First-principles data

- Nb2CuCS2 (P3m1), neutral S interstitial, 24-atom cell, from the pure elements: LDA E_form 2.75 eV
- In₇Ag₄Au (Amm2), neutral vacancy on the indium sublattice (V_In) (6-fold site), vs. pure elements, 24 atoms/cell: r2SCAN+rVV10 (remark: doubtful: it includes the strain energy of another functional's geometry) E_form 0.98 eV
- Pt₆Mg₂B (P4/mmm), neutral platinum-on-magnesium antisite (Pt_Mg), vs. pure elements, 36 atoms/cell: PET-OMat-S (machine-learned potential) E_form 2.87 eV
- SnPb₃S₄ (Pm), neutral vacancy on the sulfur sublattice (V_S) (site 3 of 4), vs. pure elements, 32 atoms/cell: rVV10 E_form 2.29 eV
- Ga₃PSb₂ (R3), neutral gallium-on-antimony antisite (Ga_Sb) (site 2 of 2), vs. pure elements, 24 atoms/cell: HSE06 (remark: doubtful: it includes the strain energy of another functional's geometry) E_form 1.81 eV
- V7Ni (Im-3m), neutral Ni vacancy, 32-atom cell, Ni-rich: r2SCAN E_form 2.72 eV
- W₂SeTe₃ (P6̄m2), neutral vacancy on the selenium sublattice (V_Se), vs. pure elements, 48 atoms/cell: HSE06 (remark: doubtful: it includes the strain energy of another functional's geometry) E_form 4.01 eV
- HgCd₂Mg₃Te₆ (Cm), neutral vacancy on the tellurium sublattice (V_Te) (site 6 of 6), vs. pure elements, 36 atoms/cell: LDA (remark: doubtful: it includes the strain energy of another functional's geometry) E_form 3.38 eV
- AlPt₇ (Fm3̄m), neutral vacancy on the platinum sublattice (V_Pt) (next to 2 Al and 10 Pt), Al-rich environment, 32 atoms per supercell: SOGGA E_form 0.97 eV
- FeZr (Pm3̄m), neutral vacancy on the iron sublattice (V_Fe), Zr-rich environment, 32 atoms per supercell: PBEsol (remark: doubtful: the cells may be in different spin or electronic states, so their differences needn't come from the stated change) E_form 0.38 eV
- SrCaY4S8 (R3m), neutral S vacancy (next to 1 Sr and 3 Y), 28-atom cell, from the pure elements: HSE06 E_form 4.97 eV
- Sn₃Rh₄Sb (Pm), neutral vacancy on the antimony sublattice (V_Sb), vs. pure elements, 32 atoms/cell: HSE06 (remark: doubtful: it includes the strain energy of another functional's geometry) E_form 4.19 eV
- Ru₃Ta₂La (P4/mmm), neutral ruthenium-on-tantalum antisite (Ru_Ta), vs. pure elements, 24 atoms/cell: PET-OMAD-S (machine-learned potential) E_form 2.29 eV
- SnPb₃MgS₅ (Cm), neutral lead interstitial (Pbᵢ), vs. pure elements, 30 atoms/cell: PBEsol E_form 2.51 eV
- RbKLi₂Se₂ (#99), neutral K antisite on the Rb site, 48-atom simulation cell, with respect to the elemental phases: r2SCAN E_form -0.08 eV
- Ga₉Pt₂Ca₃ (C2/m), neutral vacancy on the calcium sublattice (V_Ca) (12-fold site), vs. pure elements, 28 atoms/cell: HSE06 (remark: doubtful: it includes the strain energy of another functional's geometry) E_form 2.10 eV
- NbBa₂N₃ (C2/c), neutral vacancy on the nitrogen sublattice (V_N) (site 4 of 4), vs. pure elements, 24 atoms/cell: MACE-MPA-0 (machine-learned potential) E_form 2.87 eV
- Mo₂Nb₂S₇Se (Pm), neutral vacancy on the sulfur sublattice (V_S) (site 6 of 7), vs. pure elements, 24 atoms/cell: rVV10 E_form 2.99 eV
- Ti₂MgCaO₆ (R3), neutral vacancy on the calcium sublattice (V_Ca), vs. pure elements, 40 atoms/cell: PBEsol E_form 9.51 eV
- fluorite UO₂, neutral vacancy on the uranium sublattice (V_U), O-rich environment, 24 atoms per supercell: SevenNet-0 (machine-learned potential) E_form -5.44 eV
- Cu₂AgCl₄ (P4̄2m), neutral vacancy on the copper sublattice (V_Cu), vs. pure elements, 28 atoms/cell: vdW-DF (remark: doubtful) E_form 1.47 eV
- Ga₂IrLa₅ (Pbam), neutral vacancy on the lanthanum sublattice (V_La) (next to 1 Ir), vs. pure elements, 32 atoms/cell: r2SCAN+D3(BJ) E_form 2.89 eV
- In₄Zn₃La₂Mg (P4̄m2), neutral zinc-on-indium antisite (Zn_In) (site 1 of 3), vs. pure elements, 30 atoms/cell: PBEsol E_form 0.24 eV
- TaZrSe₂Te₂ (P3̄m1), neutral tantalum-on-tellurium antisite (Ta_Te), vs. pure elements, 24 atoms/cell: rev-vdW-DF2 (remark: doubtful: it includes the strain energy of another functional's geometry) E_form 2.81 eV
- TiZr₃N₄ (I4/mmm), neutral vacancy on the zirconium sublattice (V_Zr) (site 1 of 2), vs. pure elements, 32 atoms/cell: r2SCAN E_form 3.16 eV
- VTi₂Ge₆ (C222), neutral vacancy on the titanium sublattice (v_Ti), vs. pure elements, 36 atoms/cell: vdW-DF3-opt2 (remark: doubtful: it includes the strain energy of another functional's geometry) E_form 3.06 eV
- Co₅Se₈ (I4̄m2), neutral selenium interstitial (Seᵢ), Co-rich environment, 26 atoms per supercell: r2SCAN E_form 2.81 eV
- ZrHfN₂O (I4mm), neutral vacancy on the nitrogen sublattice (V_N), vs. pure elements, 25 atoms/cell: rev-vdW-DF2 (remark: doubtful: it includes the strain energy of another functional's geometry) E_form 4.17 eV
- NiAs-type NiPo, neutral vacancy on the polonium sublattice (V_Po), Ni-rich environment, 32 atoms per supercell: HSE06 (remark: doubtful: it includes the strain energy of another functional's geometry) E_form 1.47 eV
- Co₁₄FeGe (P4/mmm), neutral germanium-on-cobalt antisite (Ge_Co) (site 3 of 5), vs. pure elements, 32 atoms/cell: r2SCAN E_form 0.28 eV
- HfSeHBr, neutral Se vacancy in a sheet, 36-atom cell, from the pure elements: PBEsol E_form 3.13 eV
- Ga₆P₂AsSb₃ (P1), neutral vacancy on the gallium sublattice (V_Ga) (site 6 of 6), vs. pure elements, 24 atoms/cell: PBEsol (remark: doubtful) E_form 2.00 eV